Calculations on monoclinic Mo2S6W (Cm) with r²SCAN+D3(BJ) yield a volume of 17.9 Å^3/atom.
With DFT-r2SCAN, we obtain for a neutral missing magnesium atom in rhombohedral MgO3Si (R3c) (40-atom cell) an average outward displacement of the defect's nearest neighbors of 0.090 angstrom and a maximum host-atom displacement of 0.166 angstrom.
Calculations on a sheet of WMoTeSe3 with HSE06@PBE yield a CBM depth below vacuum of 3.24 eV.
With vdW-DF2, we obtain for the (11-20) surface plane of rhombohedral ordered In0.2Ga0.4Al0.4P (R3m) (7.8 Å film) (remark: doubtful: it includes the strain energy of another functional's geometry) a surface energy of 0.78 J/m^2.
With optB86b-vdW, we obtain for the (100) surface of TiTa (Cmmm) (9.7 Å film) a density of states N(E) averaged over approximately EF ± 0.2 eV of 1.556 states/eV per atom.
Calculations on a neutral missing scandium atom (site 2 of 2) in rhombohedral ordered Sc0.6Al0.4N (R-3m) (40-atom cell, from the pure elements) with RPBE (remark: doubtful: it includes the strain energy of another functional's geometry) yield a ΔEf of 8.48 eV.
With DFT-PBE, we obtain for a (100) film of TaZrN (about 8 Å thick) a density of states N(E) averaged over approximately EF ± 0.2 eV of 0.837 states/eV per atom.
With DFT-PBEsol, we obtain for arsenic incorporated on the sulfur sublattice in a sheet of GeS (1 in 16) a WF of 4.51 eV.